DFT results

Q: What does rev-vdW-DF2 give for O/D0_23-ZrAl$_{3}$(110) (Al-terminated), with O as atoms (simulation cell of 1.47 nm² in the surface plane) (remark: the surface itself rearranges; at best metastable in rev-vdW-DF2; lies above a mixture of thinner and denser layers in rev-vdW-DF2)?
A: The work function at an adsorbate density of 10.2 nm⁻² is 4.98 eV, the average QTAIM (Bader) charge per adsorbate at 10.2 nm⁻² is -1.67 e, the work function at an adsorbate density of 14.3 nm⁻² is 4.92 eV and the average QTAIM (Bader) charge per adsorbate at 14.3 nm⁻² is -1.65 e.